Calculated properties

## cubic HfPbO₃ [Pm3̄m]
evGW0@r²SCAN results
threshold energy for strong absorption (10 per micrometer): 3.900 eV
R(589 nm): 18.36 %
real part of the complex refractive index at 589 nm: 2.500
extinction coefficient κ (λ = 589 nm): 0.000
real part of the complex refractive index at 193 nm: 2.681
extinction coefficient κ (λ = 193 nm): 1.558

## PbSnSr₈O₁₂ [R3̄], +2% uniaxial strain parallel to [112̄0]
HSE results
threshold energy for strong absorption (10 per micrometer): 4.442 eV
R(589 nm): 10.06 %
real part of the complex refractive index at 589 nm: 1.929
extinction coefficient κ (λ = 589 nm): 0.000
real part of the complex refractive index at 193 nm: 2.354
extinction coefficient κ (λ = 193 nm): 0.451

## ReCaF₆ [R3̄], uniaxial [0001] strain of -2.4%, laterally clamped
HSE results
threshold energy for strong absorption (10 per micrometer): 8.173 eV
R(589 nm): 3.219 %
real part of the complex refractive index at 589 nm: 1.437
extinction coefficient κ (λ = 589 nm): 0.000
real part of the complex refractive index at 193 nm: 1.556
extinction coefficient κ (λ = 193 nm): 0.022

## ε-MoO₃
rev-vdW-DF2 results
threshold energy for strong absorption (10 per micrometer): 2.937 eV
R(589 nm): 23.38 %
real part of the complex refractive index at 589 nm: 2.872
extinction coefficient κ (λ = 589 nm): 0.000
real part of the complex refractive index at 193 nm: 1.827
extinction coefficient κ (λ = 193 nm): 0.969
observed: MoO3 (Pnma): refractive index 2.3

## HfGeO4 [I41/a], +2.4% biaxial strain in the (110) plane, other dimensions held
GGA-PBEsol results
threshold energy for strong absorption (10 per micrometer): 4.365 eV
R(589 nm): 14.98 %
real part of the complex refractive index at 589 nm: 2.263
extinction coefficient κ (λ = 589 nm): 0.000
real part of the complex refractive index at 193 nm: 2.815
extinction coefficient κ (λ = 193 nm): 1.054

## ZrPbO₃ [R3̄c], sheared by +4.5% between the [11̄00] and [0001] axes
GGA-PBEsol results
threshold energy for strong absorption (10 per micrometer): 3.381 eV
R(589 nm): 22.96 %
real part of the complex refractive index at 589 nm: 2.840
extinction coefficient κ (λ = 589 nm): 0.000
real part of the complex refractive index at 193 nm: 2.402
extinction coefficient κ (λ = 193 nm): 2.288
observed: unstrained ZrPbO3 (Pbam): refractive index 2.18 (at 589 nm, middle principal value)

## TeSe3O8 [Pm]
r²SCAN+D3(BJ) results
threshold energy for strong absorption (10 per micrometer): 4.334 eV
R(589 nm): 14.19 %
real part of the complex refractive index at 589 nm: 2.209
extinction coefficient κ (λ = 589 nm): 0.000
real part of the complex refractive index at 193 nm: 2.206
extinction coefficient κ (λ = 193 nm): 1.486

## stannite ZnCu₂GeS₄, +3% uniaxial strain parallel to [001]
GGA-PBEsol results
threshold energy for strong absorption (10 per micrometer): 1.449 eV
R(589 nm): 27.33 %
real part of the complex refractive index at 589 nm: 2.983
extinction coefficient κ (λ = 589 nm): 0.744
real part of the complex refractive index at 193 nm: 2.441
extinction coefficient κ (λ = 193 nm): 2.041
observed: unstrained ZnCu2GeS4 (phase not stated): refractive index 2.65 (at 886 nm, at photon energy 1.4 eV)

## SrNb2O6 [P-31m]
GGA-PBEsol results
threshold energy for strong absorption (10 per micrometer): 3.958 eV
R(589 nm): 16.31 %
real part of the complex refractive index at 589 nm: 2.355
extinction coefficient κ (λ = 589 nm): 0.000
real part of the complex refractive index at 193 nm: 1.654
extinction coefficient κ (λ = 193 nm): 0.907

## MgZnBiSbN4 [Pc]
r²SCAN results
threshold energy for strong absorption (10 per micrometer): 1.936 eV
R(589 nm): 36.69 %
real part of the complex refractive index at 589 nm: 3.718
extinction coefficient κ (λ = 589 nm): 1.111
real part of the complex refractive index at 193 nm: 2.132
extinction coefficient κ (λ = 193 nm): 1.380

## MgCdSe2 [Amm2], +1% biaxial strain in the (100) plane, other dimensions held
r²SCAN results
threshold energy for strong absorption (10 per micrometer): 3.193 eV
R(589 nm): 19.23 %
real part of the complex refractive index at 589 nm: 2.550
extinction coefficient κ (λ = 589 nm): 0.160
real part of the complex refractive index at 193 nm: 2.268
extinction coefficient κ (λ = 193 nm): 1.435

## TlCs₂PO₄ [Imm2]
RS-DDH results
threshold energy for strong absorption (10 per micrometer): 6.105 eV
R(589 nm): 6.949 %
real part of the complex refractive index at 589 nm: 1.716
extinction coefficient κ (λ = 589 nm): 0.000
real part of the complex refractive index at 193 nm: 2.124
extinction coefficient κ (λ = 193 nm): 0.355

## ordered Ga₀.₅Al₀.₅Se [P6̄m2], under biaxial strain of -2% in the (0001) plane
DD-r²SCANH results
threshold energy for strong absorption (10 per micrometer): 3.951 eV
R(589 nm): 20.20 %
real part of the complex refractive index at 589 nm: 2.633
extinction coefficient κ (λ = 589 nm): 0.000
real part of the complex refractive index at 193 nm: 2.682
extinction coefficient κ (λ = 193 nm): 2.151

## ordered Sn₀.₂₅Ge₀.₇₅Se₀.₇₅Te₀.₂₅ [Amm2], under biaxial strain of +2% in the (100) plane
TASK results
threshold energy for strong absorption (10 per micrometer): 1.187 eV
R(589 nm): 59.87 %
real part of the complex refractive index at 589 nm: 5.434
extinction coefficient κ (λ = 589 nm): 3.574
real part of the complex refractive index at 193 nm: 1.009
extinction coefficient κ (λ = 193 nm): 1.868

## cubic CdKF₃ [Pm3̄m], in the RbCdF₃ lattice
GGA-PBEsol results
threshold energy for strong absorption (10 per micrometer): 5.042 eV
R(589 nm): 4.676 %
real part of the complex refractive index at 589 nm: 1.552
extinction coefficient κ (λ = 589 nm): 0.000
real part of the complex refractive index at 193 nm: 1.663
extinction coefficient κ (λ = 193 nm): 0.556
observed: unstrained CdKF3 (Pnma): refractive index 1.46 (at 589 nm)

## CdNaF₃ [R3c], -2% uniaxial strain parallel to [112̄0]
DD-PBE0 results
threshold energy for strong absorption (10 per micrometer): 9.433 eV
R(589 nm): 2.176 %
real part of the complex refractive index at 589 nm: 1.346
extinction coefficient κ (λ = 589 nm): 0.000
real part of the complex refractive index at 193 nm: 1.404
extinction coefficient κ (λ = 193 nm): 0.000